DFT results

Within r2SCAN+rVV10, a surface Zr atom (bonded to 6 O, and to 2 F of the adsorbate; 0.4 Å below the adsorbate-free surface's top heavy atom) beside reacted XeF2 (split into Xe (on Zr) and 2 × F (on Zr)) on clean m-ZrO2(-111) (coverage 0.75 per nm²) (remark: other products may be lower) is found to have a shortest bond length Zr-O of 2.01 Å, a longest bond length Zr-O of 2.64 Å, a shortest bond length Zr-F (to the adsorbate) of 1.91 Å and a longest bond length Zr-F (to the adsorbate) of 2.40 Å.
HCOOH(a) → HCOO(a) + H(a) on the Ru(10-15) facet was studied in harmonic transition-state theory on rev-vdW-DF2 (remark: this method missed its lab check on barriers), where its log10 of the forward rate constant in s⁻¹ (200 °C) equals 10.9, its log10 of the forward rate constant in s⁻¹ (300 °C) equals 11.5, its log10 of the forward rate constant in s⁻¹ (400 °C) equals 11.9, its log10 of the backward rate constant in s⁻¹ (300 °C, per site at unit coverages) equals -0.7 and its log10 of the reaction probability per collision from the gas (300 °C) equals 0.0.
Within PBEsol + Boltzmann transport with a constant mean free path, GaV2C MAX phase (r2SCAN structure) (remark: the same calculation in r2SCAN missed its lab check) is found to have an ordinary weak-field Hall coefficient at 295 K (negative if electron-like) (field along a) of -2.15 ×10⁻¹⁰ m³/C, an ordinary weak-field Hall coefficient at 295 K (negative if electron-like) (field along c) of 0.508 ×10⁻¹⁰ m³/C and an ordinary weak-field Hall coefficient at 295 K (negative if electron-like) (averaged over directions) of -1.26 ×10⁻¹⁰ m³/C.
Within HSE06 hybrid DFT, a Si dopant on a N site (SiN) in Al3YN4 (space group Cm) (an ordered alloy, on the 2a site with 4 Al neighbours at a mean 2.02 Å) (remark: a lower state may be missing; not checked against measurements) is found to have a zero phonon line (hole capture at charge -1) of 2.01 eV, a relaxation energy (hole capture at charge -1) of 0.58 eV, a mean phonon energy (hole capture at charge -1) of 68 meV, a lower bound on the Huang Rhys factor (hole capture at charge -1) of 8.6, a classical barrier to nonradiative capture (hole capture at charge -1) of 0.87 eV and an emission peak if radiative (hole capture at charge -1) of 1.43 eV.